SbNbC<sub>2</sub>, 2D form / LDA+U (remark: doubtful) / electron affinity 5.39 eV
Pb<sub>2</sub>SnTiO<sub>6</sub> [P4/mmm], P = 2 GPa / PBEsol / mean atomic volume 12.7 Å3/atom